Computed values

monoclinic Cu2Zn2O3 (space group C2), point defect N_O by the study of a defect (r²SCAN, against HSE06's band edges) -> mid-gap defect formation energy in the most favourable chemical-potential limit 2.47 eV, acceptor PL peak energy 0.77 eV, classical energy barrier to non-radiative capture at the defect 0.30 eV
Pb2O(SeO4) (space group C2/m), interstitial H by the study of a defect (r²SCAN, against HSE06's band edges) -> mid-gap defect formation energy in the most favourable chemical-potential limit 0.89 eV
tetragonal Ta2NbCl7 (space group I4/mmm), point defect v_Cl by the study of a defect (r²SCAN+rVV10, against HSE06's band edges) -> mid-gap defect formation energy in the most favourable chemical-potential limit 1.93 eV
tetragonal ZnBeS2 (space group I-42d), point defect Li_Be by the study of a defect (r²SCAN, against HSE06's band edges, with one trapped carrier's self-interaction removed) -> mid-gap defect formation energy in the most favourable chemical-potential limit -0.09 eV
rhombohedral KPrTe2 (space group R-3m), point defect Sb_Te by the study of a defect (r²SCAN+rVV10, against HSE06's band edges, with one trapped carrier's self-interaction removed) -> mid-gap defect formation energy in the most favourable chemical-potential limit 0.94 eV
tetragonal AgCuI2 (space group P-4m2), point defect H_i by the study of a defect (r²SCAN+rVV10, against HSE06's band edges) -> mid-gap defect formation energy in the most favourable chemical-potential limit 1.53 eV
monoclinic HfO(SO4) (space group C2/c), point defect H_i by the study of a defect (r²SCAN, against HSE06's band edges) -> mid-gap defect formation energy in the most favourable chemical-potential limit -0.09 eV
cubic Cs2Sn2S3 (space group I213), point defect P_S by the study of a defect (r²SCAN+rVV10, against HSE06's band edges, with one trapped carrier's self-interaction removed) -> mid-gap defect formation energy in the most favourable chemical-potential limit 1.12 eV
orthorhombic BiSb3Se6 (space group Pmn21), point defect H_i by the study of a defect (r²SCAN+rVV10, against HSE06's band edges) -> mid-gap defect formation energy in the most favourable chemical-potential limit 1.03 eV
PdSO4 (space group C2/c), P on S's site by the study of a defect (r²SCAN, against HSE06's band edges) -> mid-gap defect formation energy in the most favourable chemical-potential limit 0.63 eV
MgPoO3 (space group Pnma), Li on Mg's site by the study of a defect (r²SCAN, against HSE06's band edges) -> mid-gap defect formation energy in the most favourable chemical-potential limit -0.23 eV
monoclinic Ba5W2O11 (space group C2/m), point defect H_i by the study of a defect (r²SCAN+rVV10, against HSE06's band edges) -> mid-gap defect formation energy in the most favourable chemical-potential limit 0.15 eV
RbK3S4 (space group C2), interstitial H by the study of a defect (r²SCAN+rVV10, against HSE06's band edges) -> mid-gap defect formation energy in the most favourable chemical-potential limit 1.03 eV
tetragonal IrTaO4 (space group I41md), point defect Ti_Ta by the study of a defect (r²SCAN, against HSE06's band edges) -> mid-gap defect formation energy in the most favourable chemical-potential limit -0.93 eV
hexagonal InAlS3 (space group P61), point defect P_S by the study of a defect (r²SCAN, against HSE06's band edges) -> mid-gap defect formation energy in the most favourable chemical-potential limit 1.47 eV, acceptor PL peak energy 1.25 eV, classical energy barrier to non-radiative capture at the defect 0.65 eV
Y2S3 (space group Pnma), P on S's site by the study of a defect (r²SCAN+rVV10, against HSE06's band edges) -> mid-gap defect formation energy in the most favourable chemical-potential limit 0.82 eV
monoclinic Tl2Tc3Se6 (space group C2/c), point defect H_i by the study of a defect (r²SCAN, against HSE06's band edges) -> mid-gap defect formation energy in the most favourable chemical-potential limit 1.15 eV, defect formation energy of interstitial hydrogen in the +1 charge state for EF at the top of the valence band 0.48 eV
α-NaNH2 (space group Fddd), point defect H_i by the study of a defect (r²SCAN, against HSE06's band edges) -> mid-gap defect formation energy in the most favourable chemical-potential limit -0.01 eV
tetragonal BeB2S4 (space group I-4), point defect H_i by the study of a defect (r²SCAN, against HSE06's band edges) -> mid-gap defect formation energy in the most favourable chemical-potential limit 1.72 eV
tetragonal NaSrSb (space group P4/nmm), point defect H_i by the study of a defect (r²SCAN, against HSE06's band edges) -> mid-gap defect formation energy in the most favourable chemical-potential limit 0.88 eV
orthorhombic Rb2Al2Si3O10 (space group Fdd2), point defect F_O by the study of a defect (r²SCAN, against HSE06's band edges) -> mid-gap defect formation energy in the most favourable chemical-potential limit 0.33 eV
cubic Ca4SiP4 (space group P-43n), point defect H_i by the study of a defect (r²SCAN, against HSE06's band edges) -> mid-gap defect formation energy in the most favourable chemical-potential limit 1.09 eV, defect formation energy of interstitial hydrogen in the +1 charge state for EF at the top of the valence band 0.12 eV
Ruddlesden-Popper Cs2CdCl4, point defect S_Cl by the study of a defect (r²SCAN, against HSE06's band edges) -> mid-gap defect formation energy in the most favourable chemical-potential limit 1.47 eV, emission peak energy 1.59 eV, classical energy barrier to non-radiative capture at the defect 0.75 eV
3R-AgRhO2, point defect H_i by the study of a defect (r²SCAN, against HSE06's band edges) -> mid-gap defect formation energy in the most favourable chemical-potential limit 2.19 eV, defect formation energy of interstitial hydrogen in the +1 charge state for EF at the top of the valence band 0.63 eV